{"compound": "Si vacancy near the interface of SiO2 on Si(001) under 1.5% biaxial tension", "system": "2.1 Å into Si from interface 1, 4-fold Si-coordinated site", "method": "HSE06 hybrid DFT", "remark": "one site in one model; one charge is only metastable; the defect moves or rebonds away from this site; includes a wider rearrangement of the stack; a lower state of another sort isn't counted; this method missed its lab check; includes rebonding", "vertical level above valence band of Si (charge -1 to 0) [eV]": 0.36, "relaxation energy after the vertical transition (charge -1 to 0) [eV]": 0.69, "mass-weighted displacement ΔQ between the charge states (0/-1) [amu^½ Å]": 13.6}
{"compound": "threefold-coordinated Si atom bonded to two Si and one O, close to the HfSiO4/Si(001) interface", "system": "0.6 Å into the silicon from its lower (001) interface with HfSiO4 (interface 2)", "method": "HSE06 hybrid DFT", "remark": "one site in one model; one charge is only metastable; a nearby site is lower; a lower state of another sort isn't counted; this method failed its lab check", "vertical level above valence band of Si (charge -1 to 0) [eV]": 0.58, "relaxation energy after the vertical transition (charge -1 to 0) [eV]": 0.57, "mass-weighted displacement ΔQ between the charge states (0/-1) [amu^½ Å]": 3.8}
{"compound": "N-vacancy defect near the interface between Si4O5N2 and Si(001)", "system": "layer: amorphous Si4O5N2, distance from interface 1: 2.1 Å, bonded atoms: 3 Si", "method": "HSE06 hybrid DFT", "remark": "one site in one model; the defect moves or rebonds away from this site; not converged with the cell's size; this method missed its lab check; includes rebonding", "vertical level above valence band of Si (charge 0 to +1) [eV]": -0.17, "relaxation energy after the vertical transition (charge 0 to +1) [eV]": 0.86, "mass-weighted displacement ΔQ between the charge states (+1/0) [amu^½ Å]": 5.4}